Relaxed structures from a DFT study of the reaction O-H* + O-Sb(OEt)2* → (O)2Sb(OEt)* + EtOH (later ligand exchange; following O-H* + Sb(OEt)3 → O-Sb(OEt)2* + EtOH; the grafted Sb is bonded to one O of the surface) on amorphous SiO2 with 4.1 OH per nm²

They can include metastable forms and reference structures, such as a clean host or a free molecule. Learned potentials proposed many of the starting structures, and made any amorphous part.

A slab (C2H15O61SbSi29), relaxed in r2SCAN+rVV10 with the first 34 atoms held:
108
Lattice="12.0481 0 0 -0.1842 12.0409 0 0 0 27.5" pbc="T T F"
H 6.495 8.504 6
H 1.397 2.37 6.221
H 5.891 4.253 6.189
H 11.44 11.547 6.236
O 0.269 11.59 6.618
O 0.771 2.226 6.933
O 8.161 3.645 7.092
H 10.634 4.226 7.212
Si 6.606 3.958 7.436
Si 6.571 8.685 7.449
Si 0.771 0.764 7.654
O 7.192 10.182 7.744
H 2.94 4.14 7.884
Si 9.444 3.98 8.027
O 5.941 2.668 8.148
O 7.549 7.546 8.092
O 5.076 8.57 8.086
O 2.237 0.405 8.21
O 6.488 5.182 8.481
O 9.145 0.083 8.704
O 11.695 0.874 8.784
O 9.067 5.368 8.81
O 3.884 10.753 8.875
O 9.703 2.679 8.951
Si 7.654 6.183 8.968
Si 7.948 10.878 9
Si 3.326 0.06 9.346
Si 10.2 1.178 9.301
Si 4.285 9.267 9.312
O 8.806 9.659 9.647
O 2.968 8.441 9.835
O 6.863 11.426 10.101
O 5.329 9.28 10.562
O 2.308 11.819 10.685
Si 3.012 4.298 9.331
O 3.013 5.894 9.46
O 4.472 1.163 9.66
Si 5.363 2.515 9.668
O 4.382 3.746 9.988
O 1.803 3.602 10.16
O 7.319 6.424 10.533
Si 2.853 7.021 10.576
O 6.528 2.618 10.808
O 10.346 1.094 10.904
Si 9.202 9.468 11.211
O 1.415 6.79 11.288
O 10.688 10 11.478
O 11.728 3.271 11.557
O 4.142 7.027 11.575
Si 1.298 3.32 11.676
O 9.003 7.958 11.712
Si 7.109 11.484 11.703
O 9.039 3.176 11.782
Si 10.451 2.36 11.918
Si 4.965 8.4 11.912
O 7.961 0.856 12.047
Si 7.607 2.43 12.007
Si 7.659 7.078 11.966
Si 2.013 0.292 12.139
O 8.188 10.36 12.104
O 1.959 1.924 12.216
O 0.328 11.808 12.364
O 6.412 7.996 12.495
O 1.68 4.579 12.653
O 5.868 11.303 12.721
Si 1.172 6.131 12.758
O 3.966 9.257 12.845
Si 11.441 10.576 12.783
O 7.946 6.028 13.152
O 11.705 6.185 13.339
O 0.272 9.332 13.311
O 2.765 11.628 13.265
O 10.712 1.827 13.415
O 7.123 2.746 13.522
O 1.966 7.177 13.731
O 10.37 11.201 13.862
Si 3.369 10.279 13.951
Si 1.175 8.469 14.355
H 7.981 10.282 14.363
Si 5.962 11.24 14.371
Si 10.317 0.671 14.467
Si 8.279 6.396 14.717
O 9.695 7.212 14.715
O 8.773 0.961 14.846
Si 11.197 6.635 14.845
O 7.144 10.222 14.839
O 6.25 0.69 14.949
Si 7.384 1.826 14.858
O 2.28 9.515 14.883
O 4.575 10.666 14.936
H 7.026 8.219 15.191
O 7.13 7.283 15.411
O 0.12 7.833 15.405
O 8.458 5.025 15.551
O 11.278 0.875 15.755
O 11.27 5.387 15.849
H 7.284 3.722 15.958
O 7.287 2.769 16.159
H 11.488 0.115 16.3
Sb 9.938 4.124 16.557
H 9.261 6.903 17.428
O 9.63 5.008 18.24
H 11.628 6.85 18.252
C 9.518 6.432 18.383
C 10.798 7.013 18.94
H 8.678 6.607 19.06
H 10.685 8.089 19.095
H 11.042 6.55 19.897
